* AlIn₂P₂Sb (I4̄m2, #119): DFT (r2SCAN) volume 26.5 Å³/atom
* As₄Cd₂GePb (I4̄, #82): DFT (r2SCAN) volume 27.6 Å³/atom